Computed values

HSE06-D3(BJ)//r2SCAN+rVV10 run on CH₃-Si(111) (every atop Si site bearing one CH₃), etch step (*Si)3Si(CH3) + HF(g) + H2O(g) → (*Si)2SiF(CH3) + *SiH + H2O(g) (HF breaking the Si-Si back bond, with H2O as the proton's relay), 1.15 nm² slab model (remark: not checked against measurements) finished: energy of reaction for the most favourable site examined, with reactants and products at infinite separation = 0.17 eV
HSE06 on r2SCAN geometries run on amorphous In-Zn mixed oxide with a molar In-to-Zn ratio of 1:2, In atom (bonded to 5 O at 2.07 to 2.20 Å), pristine, quenched model 4 (remark: such values missed their lab check, which had only other elements; a learned potential made the glass) finished: C_Q(¹¹⁵In) = -224 MHz
DD-r2SCAN run on zinc-blende Si₀.₅Ge₀.₅, vacancy-phosphorus pair (V(Si)–P(Si)), ordered-alloy cell, N↑ − N↓ equivalent to 1 μB with defect charge -2 and 0 μB with defect charge -3 (remark: the same atoms are lower as another defect; such values missed their lab check) finished: relaxation energy in charge state -2, from the equilibrium geometry of charge state -3 = 0.12 eV, Huang–Rhys factor in charge state -2, starting from the geometry of charge state -3 = 9.3, effective vibrational energy ħΩ of the charge -2 state along the -2/-3 configuration coordinate = 13 meV, relaxation energy in charge state -3, from the equilibrium geometry of charge state -2 = 0.13 eV, Huang–Rhys factor in charge state -3, starting from the geometry of charge state -2 = 9.9, effective vibrational energy ħΩ of the charge -3 state along the -2/-3 configuration coordinate = 13 meV
rev-vdW-DF2 run on the reaction HCHO* → HCO* + H* on Rh(111) precovered with 1.9 (EtCp) per nm², 1.57 nm² cell (remark: this method missed its lab check on clean surfaces' barriers; any barrier to entering the layer is left out) finished: transition-state energy relative to the gas-phase reactant = -0.92 eV
r²SCAN run on m-HfO₂, hydrogen-lanthanum pair (Hᵢ–La(Hf)), charge -2, C1 symmetry, local vibrational mode: the 2nd highest of 3 finished: Δω_harm (H→D at the defect) = -342.4 cm^-1, ν(H)/ν(D) (harmonic, H → D at the defect) = 1.379
ωB97M-V/SMD//B3LYP-D4 run on the aqueous cleavage of the Ge-Si bond of GeH2(SiH3)-SiH3 (a cluster model of SiGe) by water, 2 further explicit waters, in pure water, direct path with no adduct (remark: this method missed its lab check) finished: electronic energy change on forming the reactant complex from the isolated reactants = -19.8 kJ mol⁻¹, TS ΔEel vs. isolated reactants (Ge-O forming, Ge-Si breaking, H transfer) = 162.8 kJ mol⁻¹, electronic energy of the exit-channel complex relative to the separated-reactant asymptote = -7.3 kJ mol⁻¹
rev-vdW-DF2 run on elementary step NiCl₂* → NiCl* + Cl* on the Cl-precovered (8.7 per nm²) Si-terminated NiSi₂(111) surface, lateral cell area: 1.15 nm² (remark: the saddle has no imaginary mode on a rigid slab; the surface itself rearranges) finished: nickel-chlorine distance in the activated complex (bond being broken) = 2.65 Å, Bader charge on the adsorbate in the transition state (net) = -0.99 e, ΔZPE‡ (forward) = -0.02 eV
r²SCAN run on a-In–Ga–Zn–O with cation ratio In:Ga:Zn = 10:1:1, O atom (bonded to 3 In; 3.97 Å from the defect) at interstitial H (charge +1; as a hydroxyl; nearest metals In at 2.5 Å, In at 2.6 Å, In at 2.6 Å, In at 2.8 Å and In at 3.1 Å) (remark: not checked against measurements; a learned potential made the glass; includes a lasting rearrangement of the glass; without the cell's charged background, about 0.2 eV higher per unit of positive charge; with the core hole its sign may differ) finished: initial-state O 1s binding energy relative to the average for oxygen in the defect-free film = -0.52 eV, O 1s BE shift (initial state only, same atom, defective minus pristine) = -0.21 eV
r2SCAN+rVV10 on rescaled PBEsol geometries run on W [Im-3m], step edge parallel to [-111] between (211) terraces, no reconstruction, monolayer-high, from the (523) vicinal surface with 11.2 Å wide terraces (remark: this method missed its lab check; not converged with the slab's thickness or the k-mesh) finished: step energy per repeat unit along the edge = 202 meV, formation energy per unit length of step edge = 73.6 meV/Å
r2SCAN + T-matrix and Boltzmann transport run on ZnO, carbon at an interstitial site, 1×10²⁰ defects per cm³ in the +1 charge state, 1 unpaired spin each, without phonon-carrier scattering, isotropic average (remark: this method missed its lab check on dopants that give free carriers; the defect's scattering is probably a little low; leaves out scattering by the defect's spin or reorientation; rough, as an atom is too loosely held to be harmonic) finished: lattice thermal conductivity at 300 K with defect scattering from force-constant changes only (defect mass neglected) = 31.2 W/(m·K)
ωB97M-V//ωB97X-D3(BJ) run on the gas-phase ligand exchange SnHCl3 + SiH4 → SnH2Cl2 + SiH3Cl (remark: not checked against measurements) finished: enthalpy of reaction at 298 K = -9.8 kJ mol⁻¹, reaction Gibbs energy ΔrG at 100 °C and 1 bar = -16.3 kJ mol⁻¹, reaction Gibbs energy ΔrG at 200 °C and 1 bar = -18.2 kJ mol⁻¹, reaction Gibbs energy ΔrG at 300 °C and 1 bar = -20.2 kJ mol⁻¹, reaction Gibbs energy ΔrG at 400 °C and 1 bar = -22.2 kJ mol⁻¹
BEEF-vdW on rescaled rev-vdW-DF2 geometries run on Pd placed in a single Ti vacancy 4.2 Å below the γ-TiAl(110) surface with Al termination, Miller indices refer to the four-atom cell (remark: the same calculation in rev-vdW-DF2 missed its lab check on pure metals) finished: substitution energy E_sub (Pd on the Ti site, elemental solid reference states) = -0.32 eV
rev-vdW-DF2 run on a bilayer of ZrSSe (S-Zr-Se from the bottom) on SnSe2 midway between AbC AbC and AbC BcA stacking, sites lettered from the bottom, anions in capitals, strained to a common lattice (remark: not checked against measurements) finished: potential step ΔV (upper minus lower vacuum) = -62.7 mV
optB86b-vdW on r2SCAN geometries run on MoC [P-6m2], platinum diffusion by exchange with a vacancy, on the C sublattice, in a pair with one C vacancy (remark: not checked against measurements; the host rearranges differently round the pair and the lone vacancy) finished: solute–vacancy binding energy (positive = attractive) = 1.06 eV
LAK with a full core hole on r2SCAN geometries run on amorphous In-Ga-Zn oxide (In:Ga:Zn = 1:3:6), O atom (neighbours Zn at 1.95 Å (which has 4 O), Zn at 1.99 Å (4 O), Zn at 2.01 Å (4 O), Zn at 2.11 Å (4 O)), defect-free, quenched sample 6, 1 eV broadening, energy scale calibrated to ZnO's measured peak (remark: such values missed their lab check; a learned potential made the glass) finished: energy of the 5th of 5 peaks in the oxygen K-edge X-ray absorption spectrum = 546.5 eV
ωB97M-V/SMD//B3LYP-D4 run on the second intermediate in the aqueous cleavage of the Si-O bond of Si(CH3)2-O in the ring Si(CH3)2O(SiH2O) (a cluster model of a low-k organosilicate) by H3PO4, 3 further explicit waters, etchant at 1 mol/L, associative path; at this point: adduct finished: Si-O Wiberg bond order (bond to the leaving group) = 0.49, net atomic charge of the silicon centre from intrinsic atomic orbitals = 1.66 e, net atomic charge of the leaving O from IAO population analysis = -0.83 e
HSE run on 4H-SiC, vacancy-germanium pair (V(Si)–Ge(Si)), both defects at cubic (k) sites of the Si sublattice, net magnetic moment 2 μB when the charge is -2 and 1 μB when it is -3 (remark: the spin is unsure; the pair isn't bound at some charges; the carrier changes its orbital on the way; such barriers missed their lab check, and real ones can be far lower) finished: Eb (Marcus), electron capture, q = -2 = 0.01 eV
r²SCAN run on MgO, substitutional boron impurity at the magnesium site, charge +1, C3v symmetry, atom: the defect's B, with 3 O and 3 Mg as neighbours finished: Einstein frequency along the stiffest axis (all other atoms fixed) = 1003 cm^-1, ν̃_E (intermediate-stiffness axis, all other atoms fixed) = 1002 cm^-1, single-atom vibrational frequency in the softest direction with all other atoms frozen = 645 cm^-1
r2SCAN+rVV10 run on one CH4 molecule on free-standing monolayer h-BN with a 16-atom hole (four rings, fused as in pyrene) whose 10 rim atoms each carry one H, the relaxed defect's two sides differ, and one is called the upper (remark: r2SCAN+rVV10 missed its lab check on the few such cases measured; the top lies outside the opening, and another way may avoid it; only a gas that has settled in a well meets a barrier) finished: permeation transition-state energy relative to the gas phase = -0.098 eV
LAK on r2SCAN geometries run on amorphous In-Ga-Zn oxide (In:Ga:Zn = 3:1:1), O atom (bonded to 4 In; 2.70 Å from the defect) at interstitial H (charge +1; as a hydroxyl; nearest metals In at 2.4 Å, Zn at 2.6 Å, In at 2.6 Å, In at 2.9 Å and Ga at 3.0 Å) (remark: such values missed their lab check; a learned potential made the glass) finished: ¹⁷O C_Q = -1.78 MHz
r2SCAN with HSE06 band edges run on Al₇BN₈ [Cm], gold at an interstitial site, ordered alloy (remark: a lower state may be missing; a charge may not be stable) finished: upper limit of the stable charge-state range = 2 e
ωB97M-V//r2SCAN+rVV10 run on acetic acid adsorbed on bare Ge(111), with adatoms and rest atoms (2×2), coverage 0.60 per nm², reacted: 1 of its O on 1 Ge, 1 of its C on 1 Ge, inserted into a surface bond, and in the surface 1 Ge-Ge bond opened (remark: the same calculation in r2SCAN+rVV10 missed its lab check; other products may be lower) finished: adsorption energy with surface reaction, referenced to the gas-phase molecule (exothermic negative) = -0.68 eV
r²SCAN run on Mn interstitial in a-Si₃N₄, total cell charge +2, mean over cells of the lowest-energy site (remark: this method missed its lab check; a learned potential made the glass; the guest binds to a flaw of the glass in some cells) finished: shortest interatomic distance from Mn = 2.03 Å
LAK on r2SCAN geometries run on amorphous In-Zn mixed oxide with a molar In-to-Zn ratio of 1:1, O atom (bonded to 3 In; to 3 In and 1 Zn without the defect; 2.60 Å from the defect) at an O vacancy (charge 0; the missing O was bonded to 1 In and 2 Zn; nearest metals In at 1.2 Å, Zn at 1.8 Å, Zn at 1.8 Å, In at 3.4 Å and Zn at 3.5 Å) (remark: such values missed their lab check; a learned potential made the glass) finished: ¹⁷O C_Q = 4.30 MHz
optB88-vdW//rev-vdW-DF2 run on reaction 1/2 [CoCl2]2(g) + 2 SiH(CH3)3(g) → Co(s) + 2 SiCl(CH3)3(g) + H2(g) (remark: this method missed its lab check, putting depositions too far uphill) finished: electronic reaction energy ΔEr = -2.65 eV, ΔG at 200 °C with each gas at 1 bar = -2.70 eV, ΔG at 300 °C with each gas at 1 bar = -2.70 eV, ΔG at 400 °C with each gas at 1 bar = -2.71 eV
LDA on r2SCAN+rVV10 geometries run on shorted capacitor of polar (Pca21) ZrO2 (001) on Ti-ended TiN(111) and under Mo(110), 8 cation planes thick, rock-salt TiN and bcc Mo strained to fit the film, abrupt single-domain model, polarization counted from cubic fluorite, polarized toward the top interface (remark: the same calculation in HSE06 missed its lab check) finished: Φn (P pointing away from the interface) = 0.71 eV, EC − EF at the interface that the polarisation points towards = 1.24 eV, p-type SBH (polarization away from the interface) = 3.11 eV, Φp (P pointing toward the interface) = 2.57 eV
LAK on r2SCAN geometries run on non-crystalline InGaZnO₄ formed by cooling at 3 kelvin per picosecond, In atom (neighbours O at 2.03, 2.10, 2.12 and 2.12 Å; nearest metal Zn at 3.00 Å; 2.5 Å from the defect) at an O vacancy with one H 4.1 Å away (charge 0; as H on metal; the missing O was bonded to 1 In, 1 Ga and 1 Zn; the metals nearest to the vacant site are In at 2.2 Å, Zn at 2.3 Å, In at 2.5 Å, Zn at 2.5 Å and Zn at 3.2 Å) (remark: not checked against measurements; a learned potential made the glass; the structure isn't a minimum in HSE06; it may ionize in a larger cell; the isotropic part lacks core polarization; this form is never the stable one in HSE06) finished: A_iso(¹¹⁵In) = 594 MHz, principal value of A(¹¹⁵In) with the smallest magnitude = 583 MHz, principal hyperfine parameter Aii of ¹¹⁵In (second largest in magnitude) = 587 MHz, ¹¹⁵In hyperfine interaction along the principal axis of strongest coupling = 612 MHz
PBEsol on r2SCAN geometries run on TiSi₂ [Cmcm], cobalt at an interstitial site (remark: not checked against measurements) finished: dissolution energy of Co, referenced to bulk Co = -0.37 eV
r2SCAN on HSE06 geometries run on GaN, tin-iron pair (Sn(Ga)–Fe(Ga)), charge 0, spin 2, about Cs symmetry, nucleus: Ga with 4 N at 1.92 to 1.96 Å, 3.26 Å from the atom with the most spin, mean of 2 alike (remark: the isotropic part lacks core polarization; in a test radical the isotropic part was over 25% off the all-electron value) finished: A_iso(⁶⁹Ga) = 5.59 MHz, b(⁶⁹Ga) (axial hf term, A∥ = a + 2b) = 0.64 MHz
DD-r2SCAN run on alpha-quartz SiO2 [P3221], B on Si's site next to interstitial Li, in its lowest form at each charge (remark: not checked against measurements) finished: algebraically smallest eigenvalue of Pij, the elastic dipole tensor, in the 0 charge state (positive if the crystal expands) = -4.8 eV, intermediate eigenvalue of the elastic dipole tensor in charge state 0 (positive for lattice expansion) = -2.2 eV, highest principal component of the elastic dipole tensor, P_max (charge state 0, positive for expansion of the host) = -0.2 eV
r²SCAN run on a-In–Ga–Zn–O with cation ratio In:Ga:Zn = 2:3:1, O atom (bonded to 1 In, 1 Ga and 2 Zn; 3.20 Å from the defect) at an O vacancy with one H 3.9 Å away (charge -1; as H on metal; the missing O was bonded to 1 In, 2 Ga and 1 Zn; the metals nearest to the vacant site are Zn at 1.5 Å, Ga at 1.8 Å, Ga at 2.1 Å, Zn at 2.6 Å and In at 3.6 Å) (remark: such values missed their lab check; a learned potential made the glass; metals trap two of the electrons, and in HSE06 such forms are almost never as stable as charge +1) finished: ¹⁷O C_Q = 4.57 MHz, EFG asymmetry parameter η = 0.73
r2SCAN ΔSCF on r2SCAN+rVV10 geometries run on bare Cu2O(111), surface Cu atom (bonded to H and 2 O; 0.6 Å below the adsorbate-free surface's top heavy atom) beside reacted SiH4 (split into SiH3 (on Cu and O) and H (on Cu)), coverage 0.81 per nm² (remark: its lab check passed, but had no case like this; another termination may be more stable; the surface is metastable, as it has a lower form; includes a rearrangement of the slab; its calibration, in a metal, may not carry over; other products may be lower; less sure for a transition metal in a compound) finished: BE(Cu 2p3/2) relative to E_vac of the surface prior to adsorption (single-line experimental calibration) = 937.54 eV